First-principles data

O<sub>2</sub> on Cl/Rh(111) at an Cl precoverage of 6.0 atoms/nm², surface cell area 1.01 nm² by rev-vdW-DF2 → d<sub>min</sub>(O–Rh), adsorbate O to surface Rh 1.95 Å, O–O bond distance in the adsorbate 1.37 Å